Within rMS-RPBEl, BaSrAlGa3O8 [P3] (remark: doubtful) is found to have a hole mass (harmonic mean over directions) of 2.326 m_e.
Within DFT (PBEsol), AlF6La [#225] (remark: doubtful) is found to have a hole mass (harmonic mean over directions) of 5.621 m_e.
Within hybrid DFT (HSE06), IrLi4O4 [#12] (remark: not the ground state; doubtful) is found to have a hole mass (harmonic mean over directions) of 3.022 m_e.
Within r2SCAN+D4, GaAlB3N5 [R3m] is found to have a hole mass (harmonic mean over directions) of 0.949 m_e.